First-principles data

| compound | symmetry | system | method | remark | net magnetization [μB per atom] |
|---|---|---|---|---|---|
| HfTiMoS6 | R3 | - | mBEEF | - | 0.2 |
| MnInAl2 | I4/mmm | - | r2SCAN-L | - | 0.5 |
| Ta2CrMn3 | R-3m | moments aligned in the same direction | LDA | - | 0.0 |
| Ta5Mn4Fe | P4/mmm | - | LDA | - | 0.0 |
| K6TiV2F18 | P-3m1 | - | r2SCAN | - | 0.1 |
| FeB2 | P6/mmm | on the lattice of AlB2 | LDA | - | 0.7 |
| SrMn2Te3 | P-3m1 | - | PBEsol | not the ground state | 1.6 |
| Cu2GaMnSe4 | I-42m | - | r2SCAN | - | 0.5 |
| neptunium triiodide (NpI3) | P63/m | - | PBEsol | not the ground state | 1.0 |
| CrPt5 | P4/mmm | (001) biaxial strain, ε∥ = +1%, ε⊥ = 0 | PBEsol | doubtful | 0.1 |
| VPtGa | Cmcm | -4.5% [010] uniaxial strain, lateral dimensions fixed | HSE06 | - | 0.0 |
| 1T-chromium disulfide | - | - | LDA | - | 0.7 |
| Co3Ga | Fm-3m | - | r2SCAN | - | 1.2 |
| Y3CoGaS7 | P63 | in the ferromagnetic phase | SOGGA | - | 0.2 |
| AgSmO2 | R-3m | - | PBEsol | - | 1.2 |
| Cs2TlCrF6 | Fm-3m | - | r2SCAN+rVV10 | - | 0.3 |